First-principles data

PBE+D3(BJ) run on BiSbSe₂Te (No. 12), sheet, 1 layer finished: ionization potential = 5.59 eV
HSEsol run on GeSiN₂O (No. 4), (100)-oriented surface, 9.6 Å film finished: ionization potential = 7.72 eV
DFT-PBE run on Al₃Se₂S, sheet finished: ionization potential = 5.94 eV
PBEsol+D3(BJ) run on Ga2Al3Sb4As (R3m), (11-20) surface, 4.3 Å film finished: ionization potential = 5.00 eV
DFT-PBEsol run on GeSiO₄ (No. 9), (010)-oriented surface, 13.3 Å film finished: ionization potential = 6.84 eV
optB88-vdW run on InGa₂As₃ (No. 156), (112̄0)-oriented surface, 8.2 Å film finished: ionization potential = 5.03 eV
vdW-DF-cx run on Hf3ZrS8 (C2/m), sheet, 1 layer finished: ionization potential = 6.31 eV
rev-vdW-DF2 run on 1T-hafnium disulfide, sheet, 2 layers finished: ionization potential = 6.56 eV
DFT-PBE run on WMoS₄ (No. 12), sheet, 1 layer finished: ionization potential = 5.82 eV
DFT-PBEsol run on BaNCSCl (No. 11), (010)-oriented surface, 6.9 Å film finished: ionization potential = 5.42 eV
PBE+D4 run on thallium(I) oxide (No. 166), sheet, 4 layers finished: ionization potential = 4.55 eV
PW91 run on wurtzite beryllium oxide, (112̄0)-oriented surface, 10.8 Å film finished: ionization potential = 7.39 eV
PBE+D3(BJ) run on BiSbSTe₂ (No. 160), sheet, 2 layers (remark: doubtful) finished: ionization potential = 5.09 eV
PBE0@PBE run on Al₂GeSiO₇ (No. 8), (010)-oriented surface, 11.8 Å film finished: ionization potential = 8.82 eV
DFT-PBEsol run on In₅P₄As (No. 44), (100)-oriented surface, 6.4 Å film finished: ionization potential = 5.09 eV
SCAN run on WSSe (R3m), sheet, 4 layers (remark: doubtful) finished: ionization potential = 3.43 eV